Relaxed structures from a DFT study of an O vacancy near the interface of Al2O3 on Al0.25Ga0.75N(0001)

They can include metastable forms and reference structures, such as a clean host or a free molecule. Learned potentials proposed many of the starting structures, and made any amorphous part.

A reaction's end (Al71Ga56H5N75O78, charge +1), relaxed in r2SCAN:
285
Lattice="11.4785 0 0 -0.4415 11.47 0 -0.3357 -0.4538 23.5157" pbc="T T T"
N 3.481 0.894 0.008
N 5.579 3.182 0.031
N 2.531 3.998 0.113
N 10.957 4.791 0.134
N 7.851 5.493 0.071
N 0.798 10.091 0.071
N 0.351 1.684 0.211
N 8.726 2.401 0.176
N 4.711 6.294 0.196
N 6.92 8.592 0.189
N 3.946 9.336 0.249
N 6.535 0.167 0.316
N 1.736 7.082 0.277
N 10.042 7.834 0.336
N 9.111 10.917 0.349
Al 5.174 1.46 0.727
Ga 2.173 2.185 0.734
Ga 7.351 3.724 0.708
Ga 10.478 3.005 0.776
Ga 4.321 4.47 0.768
Ga 1.229 5.256 0.817
Ga 9.573 5.996 0.83
Ga 6.54 6.761 0.785
Al 3.487 7.577 0.846
Ga 2.561 10.626 0.765
Ga 10.954 11.34 0.823
Al 8.281 0.718 0.897
Ga 0.354 8.348 0.864
Ga 8.666 9.084 0.914
Al 5.665 9.838 0.864
N 5.167 1.395 2.667
N 2.15 2.171 2.702
N 10.513 2.97 2.72
N 7.393 3.727 2.694
N 4.313 4.491 2.723
N 6.52 6.798 2.736
N 3.396 7.561 2.731
N 5.657 9.894 2.747
N 2.549 10.671 2.72
N 8.236 0.683 2.769
N 1.24 5.304 2.763
N 9.61 6.011 2.775
N 0.392 8.306 2.799
N 8.722 9.088 2.825
N 10.946 11.372 2.759
Al 6.497 0.184 3.345
Al 3.441 0.934 3.34
Ga 5.633 3.194 3.325
Ga 2.547 3.976 3.35
Ga 0.364 1.697 3.365
Ga 8.731 2.475 3.364
Ga 10.95 4.747 3.391
Ga 7.827 5.503 3.367
Ga 4.749 6.285 3.355
Al 1.683 7.046 3.381
Ga 10.067 7.806 3.393
Ga 6.947 8.58 3.411
Ga 3.866 9.365 3.351
Ga 0.807 10.115 3.402
Ga 9.159 10.891 3.401
N 6.517 0.179 5.243
N 3.404 0.897 5.254
N 0.312 1.722 5.318
N 8.782 2.477 5.319
N 5.642 3.214 5.28
N 2.543 3.977 5.299
N 10.928 4.706 5.347
N 7.808 5.545 5.316
N 4.793 6.315 5.31
N 1.665 7.036 5.276
N 10.034 7.839 5.339
N 3.838 9.387 5.3
N 0.826 10.127 5.346
N 6.986 8.562 5.359
N 9.17 10.839 5.35
Ga 8.282 0.68 5.928
Ga 5.174 1.43 5.905
Ga 2.099 2.191 5.947
Ga 7.413 3.733 5.92
Ga 4.319 4.507 5.892
Ga 9.605 6.026 5.923
Al 6.527 6.807 5.911
Ga 3.428 7.582 5.918
Ga 0.348 8.327 5.939
Al 8.732 9.086 5.933
Ga 5.63 9.869 5.918
Al 2.551 10.633 5.926
Ga 11.388 -0.083 5.963
Al 10.503 2.958 5.95
Ga 1.223 5.256 5.952
N 4.271 4.497 7.832
N 6.532 6.809 7.798
N 8.753 9.099 7.829
N 2.57 10.608 7.826
N -0.057 -0.051 7.921
N 8.285 0.707 7.886
N 5.163 1.446 7.856
N 2.061 2.228 7.925
N 10.498 2.904 7.86
N 7.439 3.7 7.872
N 1.253 5.227 7.928
N 9.618 6.013 7.864
N 3.433 7.625 7.871
N 0.35 8.317 7.888
N 5.585 9.877 7.867
Ga 5.629 3.237 8.439
Ga 4.758 6.3 8.413
Ga 6.962 8.618 8.438
Ga 6.504 0.193 8.504
Ga 3.399 0.922 8.508
Al 0.332 1.69 8.537
Al 8.748 2.449 8.461
Al 2.574 3.971 8.475
Ga 10.908 4.72 8.498
Ga 7.839 5.524 8.462
Ga 1.68 7.054 8.505
Ga 10.059 7.795 8.501
Al 3.857 9.38 8.474
Ga 0.812 10.097 8.533
Ga 9.194 10.886 8.496
N 8.776 2.469 10.347
N 4.766 6.281 10.334
N 5.605 3.273 10.378
N 2.653 3.983 10.387
N 7.811 5.538 10.411
N 6.939 8.695 10.374
N 3.856 9.417 10.375
N 9.213 10.887 10.445
N 6.465 0.206 10.471
N 3.374 0.891 10.481
N 0.305 1.685 10.489
N 10.876 4.697 10.471
N 1.693 7.03 10.483
N 10.064 7.763 10.45
N 0.856 10.049 10.501
Ga 7.406 3.719 10.912
Ga 1.233 5.201 10.881
Ga 5.128 1.517 11.028
Ga 2.09 2.23 11.047
Al 10.458 2.932 11.032
Al 4.382 4.564 10.98
Ga 6.502 6.863 10.95
Ga 3.494 7.598 10.972
Ga 8.747 9.109 10.986
Al 5.6 9.906 10.986
Ga 8.283 0.688 11.064
Ga 0.342 8.261 11.134
Al 2.557 10.605 11.114
Ga -0.059 -0.18 11.166
Ga 9.541 6.01 11.152
H 8.326 0.714 12.602
O 4.733 4.762 12.746
O 1.147 4.986 12.716
O 6.589 7.328 12.724
O 5.351 9.894 12.731
O 7.342 3.377 12.753
O 3.862 7.474 12.782
O 9.057 8.963 12.814
O 4.747 2.027 12.854
O 10.411 2.974 12.863
O 2.602 10.808 12.921
O 1.886 2.42 12.973
O 8.995 6.104 12.987
O 0.23 7.885 13.048
O -0.244 10.721 12.972
Al 8.148 7.644 13.537
Al 5.694 3.4 13.618
Al 0.533 3.535 13.634
Al 8.769 2.851 13.732
Al 5.314 8.274 13.689
Al 3.975 6.022 13.799
Al 0.829 6.373 13.77
Al 4.187 10.718 13.822
Al 10.571 9.204 13.908
Al 3.329 2.177 13.981
Al 1.139 11.183 14.166
O -0.376 5.396 14.616
O 8.685 1.3 14.651
O 2.391 6.163 14.653
O 5.518 0.403 14.826
O 4.141 3.551 14.849
Al 9.323 5.693 14.752
O 6.956 8.545 14.757
O 5.091 6.756 14.921
O 4.246 9.297 14.866
O 3.056 0.741 15.031
O 0.396 0.858 14.964
O 9.036 3.948 15.049
O 9.573 7.589 14.966
O 6.675 2.92 15.089
O 0.746 9.692 15.124
O 9.47 10.186 15.102
Al 10.156 0.437 15.216
Al 7.021 1.1 15.433
O 0.865 3.382 15.373
O 7.53 5.848 15.531
Al 7.987 9.547 15.824
Al 6.493 7.219 16.002
Al 7.504 4.132 16.18
Al -0.126 4.741 16.319
Al 4.479 0.772 16.362
Al 2.35 6.337 16.419
O 7.258 11.013 16.406
Al 0.581 1.936 16.469
Al 4.362 3.878 16.587
Al 4.03 9.027 16.554
O 2.514 8.09 16.721
Al 0.994 9.092 16.743
O 10.36 1.143 16.823
O 9.739 5.691 16.844
Al 9.632 7.464 16.83
O 0.748 6.108 16.922
O 6.139 1.349 17.04
O 8.004 8.203 16.995
O 3.837 2.296 17.18
O 5.944 4.435 17.237
O 5.315 7.948 17.224
O 3.282 5.129 17.302
O 10.806 8.748 17.268
O 3.954 10.663 17.304
O -0.227 3.362 17.511
O 8.5 3.661 17.655
O 1.504 1.258 17.832
H 11.054 -0.101 17.932
Al 7.146 0.295 17.922
Al 9.636 2.348 17.924
O 1.57 9.797 18.334
Al 9.083 5.216 18.543
O 8.489 1.086 18.648
O -0.661 11 18.839
Al 3.4 2.297 18.893
O 9.724 7.157 18.893
Al 5.075 7.585 18.948
Al 10.192 9.017 18.945
Al 1.623 -0.052 18.971
Al 5.918 4.566 19.058
O 5.916 10.708 19.095
O 2.122 3.572 19.192
Al 2.922 5.236 19.236
Al 4.099 10.562 19.214
Al 0.283 3.363 19.318
O 4.659 5.921 19.312
O 3.742 8.734 19.259
O 8.74 10.028 19.313
O 3.382 0.531 19.44
O 10.662 4.848 19.438
O 1.687 6.578 19.375
O 10.579 2.031 19.473
Al 1.94 8.383 19.523
Al 9.793 0.411 19.628
O 4.861 3.193 19.56
O 7.556 5.123 19.571
Al -0.17 6.557 19.692
Al 7.119 9.61 19.742
O 6.51 8.017 19.802
O 0.109 8.462 19.936
O 6.733 1.982 21.235
O 0.546 3.538 21.199
O 3.047 5.034 21.159
O 3.946 10.548 21.171
O 9.307 0.523 21.334
O 2.036 8.611 21.339
O 3.413 2.21 21.386
O 5.808 4.689 21.427
O 10.814 6.27 21.448
Al 5.26 2.859 21.466
O 8.949 3.763 21.475
Al 7.601 5.049 21.529
O 7.217 9.685 21.51
Al 3.141 0.39 21.555
O 8.014 6.843 21.607
O 4.815 7.57 21.585
O 10.007 9.172 21.636
Al 0.456 9.516 21.641
Al 8.338 2.047 21.814
Al 2.237 3.557 21.752
Al 10.601 4.454 21.754
Al 4.468 5.817 21.845
Al 6.619 7.992 21.768
Al 3.662 8.932 21.907
Al 9.625 7.438 22.031
Al 8.739 10.373 22.057
H 0.009 1.204 22.704
H 6.239 -0.301 22.806
H 1.361 6.645 22.772

A reaction's end (Al71Ga56H5N75O78, charge +1), relaxed in r2SCAN:
285
Lattice="11.4785 0 0 -0.4415 11.47 0 -0.3357 -0.4538 23.5157" pbc="T T T"
N 3.504 0.885 0.035
N 5.589 3.172 0.025
N 2.547 3.982 0.105
N 10.971 4.787 0.12
N 7.868 5.492 0.066
N 0.809 10.064 0.065
N 0.366 1.677 0.209
N 8.742 2.395 0.161
N 4.728 6.285 0.187
N 6.943 8.593 0.166
N 3.972 9.323 0.249
N 6.551 0.159 0.31
N 1.74 7.056 0.293
N 10.06 7.838 0.315
N 9.127 10.914 0.32
Al 5.189 1.451 0.732
Ga 2.189 2.172 0.74
Ga 7.37 3.717 0.695
Ga 10.487 3.001 0.767
Ga 4.332 4.461 0.766
Ga 1.236 5.219 0.836
Ga 9.591 5.997 0.817
Ga 6.558 6.763 0.776
Al 3.503 7.557 0.843
Ga 2.571 10.616 0.763
Ga 10.964 11.333 0.818
Al 8.299 0.714 0.885
Ga 0.358 8.341 0.872
Ga 8.686 9.085 0.897
Al 5.694 9.832 0.87
N 5.179 1.388 2.668
N 2.158 2.162 2.704
N 10.52 2.964 2.712
N 7.4 3.721 2.683
N 4.32 4.483 2.718
N 6.527 6.794 2.726
N 3.4 7.55 2.722
N 5.668 9.886 2.746
N 2.558 10.658 2.716
N 8.246 0.675 2.758
N 1.247 5.287 2.772
N 9.619 6.007 2.764
N 0.399 8.294 2.802
N 8.731 9.082 2.81
N 10.954 11.363 2.752
Al 6.508 0.178 3.343
Al 3.449 0.923 3.336
Ga 5.642 3.188 3.324
Ga 3.874 9.354 3.348
Ga 0.369 1.691 3.362
Ga 8.737 2.469 3.358
Ga 2.558 3.964 3.357
Ga 10.952 4.739 3.393
Ga 7.835 5.498 3.359
Ga 4.758 6.276 3.352
Al 1.688 7.034 3.382
Ga 10.072 7.799 3.39
Ga 6.959 8.572 3.407
Ga 0.814 10.106 3.401
Ga 9.167 10.883 3.396
N 6.519 0.173 5.238
N 3.406 0.889 5.25
N 0.312 1.717 5.314
N 8.781 2.472 5.311
N 5.644 3.21 5.277
N 2.546 3.969 5.302
N 10.926 4.7 5.345
N 7.809 5.539 5.308
N 4.795 6.308 5.305
N 1.667 7.027 5.275
N 10.034 7.832 5.334
N 3.84 9.377 5.294
N 0.827 10.119 5.341
N 9.171 10.832 5.343
N 6.989 8.554 5.353
Ga 8.283 0.675 5.922
Ga 5.176 1.425 5.9
Ga 2.099 2.183 5.947
Al 10.501 2.952 5.949
Ga 7.413 3.729 5.919
Ga 4.321 4.502 5.895
Ga 9.602 6.02 5.922
Al 6.528 6.8 5.91
Ga 3.429 7.573 5.92
Ga 0.348 8.318 5.936
Al 8.732 9.079 5.93
Ga 5.632 9.861 5.912
Al 2.553 10.625 5.921
Ga 11.389 -0.089 5.958
Ga 1.222 5.248 5.954
N 5.158 1.445 7.848
N 4.265 4.493 7.834
N 6.525 6.803 7.797
N 8.746 9.092 7.822
N 2.567 10.601 7.818
N -0.06 -0.055 7.912
N 8.279 0.703 7.877
N 2.056 2.224 7.923
N 10.49 2.9 7.858
N 7.432 3.698 7.871
N 1.244 5.22 7.927
N 9.61 6.009 7.861
N 3.427 7.617 7.872
N 0.344 8.309 7.883
N 5.579 9.87 7.857
Ga 5.622 3.234 8.441
Ga 4.752 6.294 8.421
Ga 6.955 8.614 8.438
Ga 6.497 0.187 8.494
Ga 3.396 0.915 8.5
Al 0.324 1.685 8.533
Al 8.739 2.443 8.46
Al 2.567 3.968 8.479
Ga 10.897 4.717 8.501
Ga 7.833 5.522 8.468
Ga 1.672 7.046 8.508
Ga 10.052 7.79 8.501
Al 3.852 9.373 8.47
Ga 0.807 10.09 8.523
Ga 9.188 10.881 8.484
N 8.756 2.461 10.346
N 4.754 6.274 10.344
N 5.591 3.273 10.381
N 2.638 3.982 10.394
N 7.799 5.539 10.418
N 10.051 7.761 10.447
N 6.923 8.696 10.373
N 3.845 9.41 10.368
N 9.204 10.882 10.424
N 6.45 0.199 10.453
N 3.369 0.885 10.469
N 0.293 1.684 10.484
N 10.854 4.696 10.471
N 1.678 7.021 10.487
N 0.848 10.044 10.484
Ga 7.393 3.718 10.915
Ga 1.211 5.193 10.892
Ga 5.124 1.51 11.021
Ga 2.085 2.218 11.03
Al 10.436 2.928 11.027
Al 4.366 4.559 10.996
Ga 6.49 6.866 10.957
Ga 3.479 7.596 10.97
Ga 8.735 9.11 10.978
Al 5.583 9.908 10.991
Ga -0.073 -0.187 11.149
Ga 8.268 0.673 11.057
Ga 0.328 8.262 11.134
Al 2.545 10.6 11.102
Ga 9.525 6.016 11.171
H 8.284 0.639 12.586
O 1.082 4.959 12.73
O 6.56 7.349 12.727
O 5.312 9.917 12.735
O 4.753 2.014 12.849
O 7.325 3.4 12.756
O 4.695 4.751 12.774
O 3.838 7.488 12.782
O 9.034 8.974 12.804
O 10.387 2.973 12.857
O -0.264 10.702 12.939
O 2.572 10.811 12.903
O 1.9 2.39 12.96
O 8.973 6.135 13.008
O 0.207 7.877 13.032
Al 8.117 7.675 13.543
Al 5.684 3.392 13.635
Al 0.535 3.457 13.595
Al 5.288 8.302 13.693
Al 8.746 2.898 13.753
Al 3.962 6.046 13.8
Al 0.805 6.37 13.767
Al 4.145 10.747 13.837
Al 10.542 9.208 13.904
Al 3.339 2.134 13.977
Al 1.102 11.178 14.138
O 8.63 1.303 14.564
O 2.376 6.146 14.649
O -0.41 5.53 14.686
O 5.506 0.416 14.84
Al 9.296 5.757 14.79
O 6.928 8.574 14.759
O 0.355 0.877 14.887
O 4.142 3.474 14.888
O 5.073 6.779 14.921
O 4.207 9.314 14.869
O 3.059 0.697 15.015
O 9.513 7.653 15.006
O 6.688 2.938 15.096
O 9.041 3.993 15.068
O 0.708 9.671 15.078
O 9.45 10.215 15.079
Al 10.107 0.47 15.163
O 0.793 3.418 15.334
Al 7.019 1.104 15.431
O 7.503 5.863 15.555
Al 7.989 9.56 15.826
Al 6.481 7.247 16.005
Al 7.499 4.148 16.198
Al -0.155 4.784 16.324
Al 4.477 0.771 16.383
Al 0.477 1.963 16.399
Al 2.343 6.308 16.417
O 7.265 11.037 16.398
Al 4.355 3.822 16.623
Al 4.008 9.026 16.555
O 10.246 1.32 16.678
O 2.496 8.066 16.718
Al 0.952 9.067 16.685
O 9.714 5.754 16.899
Al 9.594 7.53 16.926
O 6.147 1.356 17.049
O 0.756 6.106 16.983
O 7.945 8.223 17.016
O 5.287 7.943 17.22
O 3.828 2.254 17.27
O 5.934 4.405 17.262
O 3.283 5.103 17.306
O 10.793 8.808 17.312
O 3.946 10.662 17.313
O -0.215 3.422 17.519
O 1.411 1.194 17.653
O 8.494 3.696 17.678
Al 7.183 0.316 17.93
Al 9.628 2.374 17.926
O 1.564 9.773 18.243
Al 9.085 5.227 18.566
O 8.526 1.1 18.665
Al 1.532 -0.075 18.764
Al 5.093 7.573 18.94
Al 3.444 2.267 19.01
O 9.769 7.226 18.953
Al 10.315 9.162 19.046
Al 5.942 4.551 19.073
O 5.917 10.713 19.083
O 2.146 3.538 19.21
Al 2.945 5.205 19.218
O 3.748 8.731 19.232
O 8.75 10.062 19.204
Al 4.091 10.567 19.2
Al 0.295 3.378 19.298
O 4.674 5.906 19.321
O 3.237 0.467 19.438
O 10.625 2.038 19.434
O 1.726 6.553 19.382
Al 1.971 8.361 19.367
O -0.504 10.905 19.385
O 10.656 4.861 19.483
Al 9.902 0.389 19.58
O 4.903 3.171 19.606
O 7.563 5.139 19.591
Al -0.152 6.571 19.686
Al 7.157 9.608 19.676
O 6.533 8.015 19.776
O 0.241 8.448 19.992
O 6.75 1.943 21.248
O 0.562 3.534 21.192
O 3.062 5.028 21.168
O 3.938 10.509 21.152
O 9.343 0.536 21.302
O 3.393 2.15 21.342
O 2.195 8.361 21.347
O 5.838 4.664 21.437
Al 5.288 2.824 21.491
O 8.964 3.758 21.469
Al 7.628 5.045 21.536
O 10.892 6.288 21.467
H 1.984 7.433 21.529
O 7.252 9.68 21.459
Al 3.057 0.293 21.588
O 8.068 6.837 21.596
O 4.884 7.541 21.575
O 10.025 9.202 21.577
Al 0.435 9.7 21.62
Al 2.249 3.531 21.74
Al 10.62 4.457 21.727
Al 6.683 7.987 21.734
Al 8.369 2.028 21.785
Al 4.51 5.788 21.838
Al 3.801 8.921 21.931
Al 9.676 7.458 22.005
Al 8.751 10.4 22.02
H 0.017 1.207 22.703
H 6.258 -0.296 22.8
H 1.237 6.508 22.809

A reaction's end (Al71Ga56H5N75O78, charge +1), relaxed in r2SCAN:
285
Lattice="11.4785 0 0 -0.4415 11.47 0 -0.3357 -0.4538 23.5157" pbc="T T T"
N 3.514 0.893 0.026
N 5.595 3.179 0.03
N 2.553 3.988 0.103
N 10.973 4.781 0.126
N 7.871 5.489 0.07
N 0.808 10.066 0.075
N 0.374 1.672 0.205
N 8.749 2.394 0.167
N 4.727 6.295 0.189
N 6.935 8.597 0.168
N 3.964 9.335 0.238
N 6.554 0.166 0.313
N 1.751 7.073 0.272
N 10.053 7.828 0.332
N 9.128 10.913 0.328
Al 5.202 1.459 0.744
Ga 2.19 2.182 0.739
Ga 7.377 3.718 0.703
Ga 10.495 2.999 0.774
Ga 4.338 4.473 0.766
Ga 1.243 5.244 0.812
Ga 9.591 5.987 0.828
Ga 6.559 6.764 0.774
Al 3.502 7.574 0.84
Ga 2.577 10.615 0.765
Ga 10.964 11.33 0.819
Al 8.302 0.713 0.89
Ga 0.361 8.326 0.875
Ga 8.678 9.083 0.902
Al 5.683 9.837 0.86
N 5.18 1.393 2.671
N 2.161 2.166 2.7
N 10.525 2.965 2.716
N 7.404 3.722 2.688
N 4.324 4.488 2.718
N 6.531 6.796 2.726
N 3.405 7.558 2.723
N 5.668 9.89 2.741
N 2.559 10.666 2.715
N 8.249 0.678 2.762
N 1.251 5.297 2.757
N 9.621 6.005 2.772
N 0.401 8.296 2.802
N 8.731 9.084 2.814
N 10.957 11.365 2.753
Al 6.51 0.179 3.344
Al 3.451 0.928 3.339
Ga 5.645 3.194 3.327
Ga 3.877 9.359 3.349
Ga 0.373 1.692 3.364
Ga 8.741 2.47 3.362
Ga 2.559 3.972 3.351
Ga 10.961 4.741 3.391
Ga 7.836 5.5 3.363
Ga 4.76 6.283 3.351
Al 1.694 7.038 3.381
Ga 10.072 7.8 3.392
Ga 6.957 8.575 3.407
Ga 0.816 10.108 3.401
Ga 9.169 10.884 3.399
N 6.522 0.174 5.238
N 3.408 0.892 5.25
N 0.316 1.718 5.314
N 8.784 2.474 5.314
N 5.646 3.212 5.278
N 2.547 3.972 5.297
N 10.931 4.701 5.344
N 7.811 5.541 5.312
N 4.797 6.311 5.305
N 1.67 7.029 5.274
N 10.036 7.834 5.335
N 3.842 9.381 5.294
N 0.83 10.12 5.341
N 9.174 10.833 5.345
N 6.99 8.556 5.353
Ga 8.285 0.676 5.924
Ga 5.178 1.427 5.902
Ga 2.102 2.187 5.947
Ga 7.416 3.731 5.922
Ga 4.322 4.505 5.894
Ga 9.606 6.021 5.922
Al 6.53 6.802 5.913
Ga 3.432 7.576 5.92
Ga 0.35 8.319 5.937
Al 8.734 9.08 5.932
Ga 5.634 9.863 5.914
Al 2.555 10.627 5.923
Ga -0.086 -0.088 5.959
Al 10.505 2.953 5.95
Ga 1.226 5.25 5.955
N 5.16 1.445 7.849
N 4.267 4.494 7.833
N 6.527 6.804 7.8
N 8.748 9.091 7.824
N 2.569 10.602 7.819
N -0.058 -0.055 7.912
N 8.282 0.702 7.878
N 2.058 2.225 7.923
N 10.493 2.9 7.858
N 7.434 3.698 7.872
N 1.248 5.221 7.927
N 9.612 6.01 7.861
N 3.431 7.618 7.872
N 0.346 8.309 7.883
N 5.582 9.871 7.859
Ga 5.624 3.235 8.442
Ga 4.754 6.294 8.423
Ga 6.957 8.615 8.441
Ga 6.499 0.188 8.495
Ga 3.398 0.916 8.502
Al 0.327 1.685 8.534
Al 8.741 2.444 8.461
Al 2.57 3.969 8.478
Ga 10.899 4.717 8.501
Ga 7.836 5.522 8.471
Ga 1.675 7.048 8.509
Ga 10.055 7.79 8.504
Al 3.855 9.374 8.471
Ga 0.809 10.09 8.525
Ga 9.191 10.88 8.487
N 8.758 2.46 10.345
N 4.755 6.273 10.347
N 5.591 3.272 10.381
N 2.642 3.981 10.39
N 7.801 5.538 10.42
N 10.054 7.759 10.45
N 6.925 8.695 10.376
N 3.848 9.411 10.369
N 9.207 10.879 10.426
N 6.452 0.2 10.453
N 3.371 0.884 10.47
N 0.295 1.681 10.485
N 10.857 4.695 10.47
N 1.682 7.023 10.486
N 0.851 10.043 10.485
Ga 7.393 3.716 10.916
Ga 1.215 5.194 10.885
Ga 5.125 1.509 11.022
Ga 2.086 2.218 11.031
Al 10.439 2.927 11.025
Al 4.368 4.558 10.998
Ga 6.492 6.866 10.96
Ga 3.482 7.597 10.972
Ga 8.737 9.108 10.983
Al 5.585 9.909 10.993
Ga 8.271 0.672 11.056
Ga 0.331 8.261 11.139
Al 2.546 10.599 11.105
Ga -0.07 -0.193 11.155
Ga 9.528 6.014 11.175
H 8.293 0.631 12.585
O 1.097 4.962 12.718
O 6.559 7.348 12.731
O 5.315 9.924 12.736
O 7.32 3.389 12.755
O 4.698 4.746 12.779
O 3.845 7.494 12.784
O 9.034 8.965 12.808
O 4.75 2.005 12.852
O 10.387 2.976 12.853
O -0.258 10.677 12.942
O 2.572 10.806 12.906
O 1.899 2.396 12.956
O 8.972 6.128 13.011
O 0.214 7.871 13.036
Al 8.119 7.666 13.547
Al 5.681 3.383 13.639
Al 0.534 3.472 13.588
Al 8.745 2.892 13.745
Al 5.293 8.31 13.697
Al 3.972 6.05 13.798
Al 0.816 6.364 13.765
Al 4.146 10.755 13.839
Al 10.542 9.19 13.915
Al 3.33 2.13 13.977
Al 1.1 11.16 14.148
O 8.625 1.298 14.559
O 2.387 6.134 14.643
O -0.403 5.5 14.661
Al 9.305 5.747 14.795
O 6.933 8.573 14.762
O 5.507 0.417 14.851
O 0.346 0.876 14.861
O 4.14 3.458 14.896
O 5.073 6.785 14.93
O 4.224 9.327 14.875
O 3.061 0.69 15.015
O 9.527 7.647 15.005
O 6.684 2.934 15.1
O 9.032 3.984 15.06
O 0.71 9.662 15.106
O 9.45 10.211 15.081
Al 10.104 0.466 15.153
O 0.812 3.417 15.324
Al 7.019 1.106 15.436
O 7.505 5.865 15.561
Al 7.99 9.561 15.829
Al 6.482 7.25 16.012
Al 7.502 4.146 16.195
Al -0.137 4.787 16.315
Al 4.476 0.772 16.389
Al 0.475 1.961 16.368
Al 2.363 6.313 16.409
O 7.27 11.038 16.406
Al 4.349 3.815 16.628
Al 4.015 9.034 16.558
O 10.245 1.326 16.664
O 2.524 8.066 16.69
Al 0.968 9.017 16.706
O 9.728 5.736 16.863
O 0.76 6.138 16.945
Al 9.597 7.514 16.926
O 7.952 8.223 17.017
O 6.15 1.356 17.058
O 5.294 7.957 17.232
O 3.83 2.246 17.292
O 5.931 4.403 17.256
O 3.275 5.094 17.31
O 10.787 8.805 17.315
O 3.928 10.67 17.338
O -0.191 3.417 17.508
O 1.423 1.144 17.57
O 8.502 3.696 17.677
Al 7.194 0.324 17.937
Al 9.64 2.375 17.922
O 1.558 9.717 18.291
Al 9.092 5.243 18.557
Al 1.537 -0.099 18.689
O 8.548 1.093 18.674
O 9.74 7.167 18.913
Al 3.458 2.275 19.032
Al 5.087 7.581 18.951
Al 10.324 9.171 19.028
Al 5.944 4.559 19.061
O 5.925 10.716 19.084
O 2.151 3.528 19.216
Al 2.939 5.216 19.226
O 8.775 10.062 19.225
Al 4.094 10.557 19.216
Al 0.303 3.384 19.294
O 4.675 5.909 19.314
O 3.752 8.731 19.275
O 10.656 2.027 19.422
O 1.712 6.548 19.389
O -0.455 10.906 19.431
O 3.177 0.464 19.487
O 10.664 4.845 19.467
Al 1.963 8.348 19.514
Al 9.931 0.39 19.594
O 4.925 3.171 19.61
O 7.564 5.133 19.59
Al -0.168 6.553 19.694
Al 7.168 9.611 19.681
O 6.526 8.025 19.787
O 0.161 8.397 19.994
O 0.562 3.53 21.196
O 3.075 5.018 21.155
O 3.988 10.571 21.167
O 9.364 0.534 21.313
O 6.756 1.952 21.258
O 3.423 2.188 21.346
O 2.074 8.668 21.326
H 1.615 -0.376 21.411
O 5.831 4.689 21.45
Al 5.314 2.866 21.5
O 8.963 3.752 21.469
Al 7.622 5.046 21.532
O 10.829 6.265 21.463
O 7.264 9.687 21.462
Al 3.217 0.387 21.613
O 8.022 6.84 21.604
O 4.835 7.57 21.571
O 10.026 9.162 21.627
Al 2.248 3.555 21.742
Al 10.614 4.446 21.738
Al 6.644 8.005 21.737
Al 0.442 9.397 21.679
Al 8.376 2.025 21.793
Al 4.489 5.816 21.839
Al 3.703 8.941 21.898
Al 9.628 7.424 22.026
Al 8.766 10.392 22.029
H 0.006 1.211 22.7
H 6.261 -0.291 22.803
H 1.367 6.625 22.768
